Calculated properties

| Compound | System | Functional | Remark | Result |
|---|---|---|---|---|
| germanium–oxygen bond rupture by H<sub>2</sub>O<sub>2</sub> in water, with the oxygen–oxygen bond preserved, for the GeF<sub>3</sub>–OSi(OH)<sub>3</sub> cluster representing germanium silicate | associative pathway, 3 additional explicit waters, etchant concentration 1 mol/L | LC-ωPBE-D3(BJ)/SMD//B3LYP-D4 | this method missed its lab check | free energy of the Ge–O bond-breaking transition state TS4 relative to the isolated reactants at 25 °C 10.6 kJ mol⁻¹; Gibbs energy ΔG of the post-reactive complex relative to the reactants at infinite separation (25 °C) 2.0 kJ mol⁻¹ |
| the aqueous cleavage of the Si-O bond of Si(NH2)3-OSiH3 (a cluster model of silicon oxynitride) by H2PO4⁻ | 3 further explicit waters, etchant at 1 mol/L, associative path | ωB97M-V/SMD//B3LYP-D4 | this method missed its lab check | G(TS4) − G(separated reactants) for Si–O bond formation at 25 °C 32.1 kJ mol⁻¹; ΔG(INT4) vs. separated reactants (adduct, 25 °C) -75.1 kJ mol⁻¹; ΔG (separated reactants → TS5, H transfer, T = 25 °C) -11.0 kJ mol⁻¹; relative Gibbs energy of intermediate 5 (adduct, 25 °C, separated reactants = 0) -32.6 kJ mol⁻¹; Gibbs energy of the sixth transition state relative to the separated reactants (Si-O breaks and H transfer, 25 °C) 23.3 kJ/mol; Gibbs energy ΔG of the post-reactive complex relative to the reactants at infinite separation (25 °C) -38.6 kJ mol⁻¹ |
| Si–Si bond scission by HF<sub>2</sub>⁻ in water for the silicon model cluster SiH<sub>2</sub>(SiH<sub>3</sub>)–SiH<sub>3</sub> | associative pathway, 6 additional explicit waters, etchant concentration 1 mol/L | ωB97M-V/C-PCM//B3LYP-D4 | this method missed its lab check; in ωB97M-V/SMD it lies below a neighboring minimum, so is no barrier from that side | ΔG(isolated reactants → TS4 with 2 H transfers) at 25 °C 98.7 kJ mol⁻¹ |
| HF attack on the Si-O bond of Si(OH)<sub>2</sub>-O in the Si(OH)<sub>2</sub>O(SiH<sub>2</sub>O)<sub>3</sub> ring, a cluster model of SiO<sub>2</sub>, in water | associative pathway, 3 additional explicit waters, etchant concentration 1 mol/L | r²SCAN-D4/SMD//B3LYP-D4 | this method missed its lab check | free energy of the Si–O bond-breaking transition state TS4 relative to the isolated reactants at 25 °C 44.1 kJ mol⁻¹ |
| water attack on cluster-modeled SiO<sub>2</sub> (SiF<sub>3</sub>-OSi(OH)<sub>3</sub>) with Si-O bond rupture in aqueous solution | associative pathway in pure water, 4 extra explicit H2O | ωB97M-V/SMD//B3LYP-D4 | this method missed its lab check | free energy of the Si–O bond-breaking transition state TS4 relative to the isolated reactants at 25 °C 35.1 kJ mol⁻¹; Gibbs energy ΔG of the post-reactive complex relative to the reactants at infinite separation (25 °C) 16.8 kJ mol⁻¹ |
| OH⁻-induced splitting of the Si–N bond of the water-solvated silicon nitride cluster SiF<sub>3</sub>-NHSi(NH<sub>2</sub>)<sub>3</sub> | associative pathway, 3 additional explicit waters, etchant concentration 1 mol/L | PBE0-D3(BJ)/SMD//B3LYP-D4 | this method missed its lab check | free energy of the Si–N bond-breaking transition state TS4 relative to the isolated reactants at 25 °C -27.1 kJ mol⁻¹; Gibbs energy ΔG of the post-reactive complex relative to the reactants at infinite separation (25 °C) -84.3 kJ mol⁻¹ |
| Sn–O bond cleavage in Sn(OH)<sub>3</sub>-OSn(OH)<sub>3</sub> (a cluster model of SnO<sub>2</sub>) by H<sub>3</sub>PO<sub>4</sub> in aqueous solution | no additional explicit waters, 1 M etchant, path with the incoming group binding the metal first | ωB97M-V/C-PCM//B3LYP-D4 | this method missed its lab check; in ωB97M-V/SMD it lies below a neighboring minimum, so is no barrier from that side; includes the metal's uptake of water; the metal may hold too few waters; forms with a further bridge, which can be much lower, were left out | free energy of the Sn–O bond-breaking transition state TS4 relative to the isolated reactants at 25 °C -0.3 kJ mol⁻¹ |
| borosilicate glass B-O scission by HF (aqueous, cluster model B(OH)<sub>2</sub>-OSi(OH)<sub>3</sub>) | 1 additional explicit water molecule(s), etchant 1 mol/L, associative pathway | DLPNO-CCSD(T)/CBS//B3LYP-D4 plus ωB97M-V/SMD solvation | this method missed its lab check; in ωB97M-V/SMD it lies below a neighboring minimum, so is no barrier from that side | free energy of the B–O bond-breaking transition state TS4 relative to the isolated reactants at 25 °C 43.2 kJ mol⁻¹ |
| In–P bond oxidation in In(OH)<sub>2</sub>(H<sub>2</sub>O)-PH<sub>2</sub> (InP cluster model) by aqueous H<sub>2</sub>O<sub>2</sub> | multistep oxidation in 1 M etchant with 2 extra explicit solvent waters | PBE0-D3(BJ)/SMD//B3LYP-D4 | this method missed its lab check; includes the metal's uptake of water; the metal may hold too few waters | G(TS4) − G(separated reactants) for In–O bond formation at 25 °C -307.9 kJ mol⁻¹; Gibbs energy of the fourth intermediate relative to the separated reactants (with the bond whole and a new group other than water on the metal after the oxidant has split, 25 °C) -323.4 kJ/mol; Gibbs free energy change from the isolated reactants to the fifth transition state, which involves 2 hydrogen transfers, at 25 °C -294.0 kJ mol⁻¹; Gibbs energy of the fifth intermediate relative to the separated reactants (with the bond whole and a new group other than water on the metal after the oxidant has split, 25 °C) -321.4 kJ/mol; Gibbs energy of the sixth transition state relative to the separated reactants (In-P breaks and H transfer, 25 °C) -270.0 kJ/mol; Gibbs energy ΔG of the post-reactive complex relative to the reactants at infinite separation (25 °C) -436.1 kJ mol⁻¹ |
| aqueous-phase reaction of Si(OH)<sub>2</sub>F-OH with water that breaks the Si–O bond | associative pathway in pure water, 3 extra explicit H2O | LC-ωPBE-D3(BJ)/SMD//B3LYP-D4 | this method missed its lab check | free energy of the Si–O bond-breaking transition state TS4 relative to the isolated reactants at 25 °C 38.4 kJ mol⁻¹; Gibbs energy ΔG of the post-reactive complex relative to the reactants at infinite separation (25 °C) 6.6 kJ mol⁻¹ |
| H<sub>3</sub>PO<sub>4</sub>-mediated Si–N bond breaking with H<sub>3</sub>O⁺ participation in the Si(NH<sub>2</sub>)<sub>2</sub>(OH)-N(SiH<sub>3</sub>)<sub>2</sub> cluster model of SiN_x in aqueous media | explicit solvation by 3 extra waters, 1 molar etchant in preassociated form, associative channel | r²SCAN-D4/SMD//B3LYP-D4 | this method missed its lab check | Gibbs free energy change at 25 °C from the separated reactants to transition state 4 (H-transfer step) -35.7 kJ mol⁻¹; ΔG(INT4) vs. separated reactants (adduct, 25 °C) -69.7 kJ mol⁻¹; G(TS5, Si–N cleavage) − G(separated reactants) at 25 °C -56.0 kJ mol⁻¹; Gibbs energy ΔG of the post-reactive complex relative to the reactants at infinite separation (25 °C) -114.6 kJ mol⁻¹ |
| the aqueous cleavage of the Ti-O bond of TiF3-OSi(OH)3 (a cluster model of a silicate of Ti) by HF2⁻ | 3 further explicit waters, etchant at 1 mol/L, a path on which the metal first binds the new group | ωB97M-V/C-PCM//B3LYP-D4 | this method missed its lab check; includes the metal's uptake of water; the metal may hold too few waters; forms with a further bridge, which can be much lower, were left out | free energy of the Ti–O bond-breaking transition state TS4 relative to the isolated reactants at 25 °C -64.7 kJ mol⁻¹; Gibbs energy ΔG of the post-reactive complex relative to the reactants at infinite separation (25 °C) -104.4 kJ mol⁻¹ |
| aqueous cleavage of the Si-Sb bond of SiF3-SbH2 (a cluster model of antimony-doped silicon) by F⁻ | associative pathway, 3 additional explicit waters, etchant concentration 1 mol/L | r²SCAN-D4/SMD//B3LYP-D4 | this method missed its lab check | Gibbs free energy change at 25 °C from the separated reactants to transition state 4 (H-transfer step) -21.0 kJ mol⁻¹; Gibbs energy ΔG of the post-reactive complex relative to the reactants at infinite separation (25 °C) -103.2 kJ mol⁻¹ |